First-principles data

PdSe2 (space group Pa-3), +1% uniaxial strain along [010]
functional: PBEsol
density: 7.524 g/cm^3
mean nearest-neighbour distance: 2.485 Å
shortest bond length from Pd to its first coordination sphere: 2.563 Å
maximum distance from Pd to its first-shell neighbors: 2.591 Å
mean lateral strain ε_lat: -0.407 %
observed: unstrained PdSe2 (distorted pyrite-type orthorhombic, Pbca): density = 6.77 g/cm³

monoclinic Ta2Re4Mo (space group C2/m)
functional: r2SCAN
density: 18.18 g/cm^3
mean nearest-neighbour distance: 2.709 Å
cell parameter a: 9.507 Å
unit-cell parameter b: 4.434 Å
unit-cell edge length c: 5.238 Å
lattice angle β of the conventional cell: 95.68 degrees

rhombohedral Co2Al2Cu (space group R3m)
functional: PBEsol
density: 6.537 g/cm^3
mean nearest-neighbour distance: 2.462 Å
cell parameter a: 2.647 Å
unit-cell edge length c: 29.56 Å
mean distance d_avg of the 12 nearest atoms from the Al site: 2.568 Å

trigonal PbBeZnSe3 (space group P3m1)
functional: HSE06
density: 5.734 g/cm^3
mean nearest-neighbour distance: 2.433 Å
cell parameter a: 3.928 Å
unit-cell edge length c: 11.24 Å
mean distance d_avg of the 4 nearest atoms from the Be site: 2.328 Å

HgRu2P (space group Cmcm)
functional: r2SCAN
density: 11.52 g/cm^3
mean nearest-neighbour distance: 2.440 Å
cell parameter a: 3.091 Å
unit-cell parameter b: 13.44 Å
unit-cell edge length c: 6.020 Å
mean distance d_avg of the 13 nearest atoms from the Hg site: 3.037 Å

monoclinic La2Ni2Au3 (space group C2/m)
functional: r2SCAN
density: 11.70 g/cm^3
mean nearest-neighbour distance: 2.702 Å
cell parameter a: 9.824 Å
unit-cell parameter b: 4.276 Å
unit-cell edge length c: 7.253 Å
lattice angle β of the conventional cell: 113.3 degrees

MnTe2 (space group P63mc)
functional: r2SCAN+rVV10
density: 6.417 g/cm^3
mean nearest-neighbour distance: 2.712 Å
cell parameter a: 3.889 Å
unit-cell edge length c: 12.26 Å
mean distance d_avg of the 6 nearest atoms from the Mn site: 2.713 Å
observed: MnTe2 (Pa-3): density = 6.15 g/cm³ (from lattice constant)

trigonal CoPtRu2Si5 (space group P3m1)
functional: r2SCAN
density: 7.528 g/cm^3
mean nearest-neighbour distance: 2.314 Å
cell parameter a: 3.645 Å
unit-cell edge length c: 11.43 Å
mean distance d_avg of the 8 nearest atoms from the Ru site: 2.516 Å

cubic RhSn2 (space group Fm-3m)
functional: r2SCAN
density: 8.847 g/cm^3
mean nearest-neighbour distance: 2.748 Å
cell parameter a: 6.346 Å
mean distance d_avg of the 8 nearest atoms from the Rh site: 2.748 Å
observed: RhSn2 (CoGe2 type): density = 9.39 g/cm³ (low-temperature form)

Ta5VAg2 (space group P-4m2)
functional: r2SCAN
density: 14.04 g/cm^3
mean nearest-neighbour distance: 2.649 Å
cell parameter a: 5.193 Å
unit-cell edge length c: 5.140 Å
mean distance d_avg of the 12 nearest atoms from the Ag site: 2.893 Å

hexagonal La5As3 (space group P6_3/mcm)
functional: PBEsol
density: 6.917 g/cm^3
mean nearest-neighbour distance: 3.055 Å
cell parameter a: 8.969 Å
unit-cell edge length c: 6.335 Å
mean distance d_avg of the 9 nearest atoms from the As site: 3.203 Å

cubic Ta8V3CrIr4 (space group Pm-3m)
functional: r2SCAN
density: 16.03 g/cm^3
mean nearest-neighbour distance: 2.728 Å
cell parameter a: 6.306 Å
mean distance d_avg of the 8 nearest atoms from the Ta site: 2.731 Å

orthorhombic Y2SeO5 (space group Aem2)
functional: r2SCAN+D3(BJ)
density: 4.911 g/cm^3
mean nearest-neighbour distance: 1.916 Å
cell parameter a: 10.67 Å
unit-cell parameter b: 15.87 Å
unit-cell edge length c: 5.380 Å
Y-site bond distance averaged over the first neighbor shell: 2.177 Å

V3GaO8 (space group Cm), spins alternating (010) planes
functional: r2SCAN
density: 4.307 g/cm^3
mean nearest-neighbour distance: 1.791 Å

triclinic Fr3CuAg2Bi2 (space group P-1), P-1 ordering, 67% unlike pairs
functional: PBEsol
density: 7.567 g/cm^3
mean nearest-neighbour distance: 3.134 Å

trigonal KZnCoH6 (space group P312), under an applied pressure of 20 GPa
functional: PBEsol
density: 4.384 g/cm^3
mean nearest-neighbour distance: 1.639 Å
shortest bond length from K to its first coordination sphere: 2.348 Å
maximum distance from K to its first-shell neighbors: 2.348 Å
volumetric change: -31.89 %